{"formula": "Ni2Si", "sg": "Pnma", "case": "dissolved Co, rich limits set by the pure elements or spontaneous vacancies, ignoring other compounds", "xc": "optB86b-vdW on r²SCAN geometries", "remark": "the same calculation in r2SCAN missed its lab check", "equilibrium activation energy of diffusion by Ni vacancies, from its most stable site (Ni-rich) [eV]": 2.44, "equilibrium activation energy of diffusion by Ni vacancies, from its most stable site (Si-rich) [eV]": 1.64}
{"formula": "Ni3Si", "sg": "Pm-3m", "case": "dissolved V, rich limits set by the pure elements or spontaneous vacancies, ignoring other compounds", "xc": "optB86b-vdW on r²SCAN geometries", "remark": "the same calculation in r2SCAN missed its lab check; this route is in doubt", "equilibrium activation energy of diffusion by Ni vacancies, from its most stable site (Ni-rich) [eV]": 3.95, "equilibrium activation energy of diffusion by Ni vacancies, from its most stable site (Si-rich) [eV]": 1.81}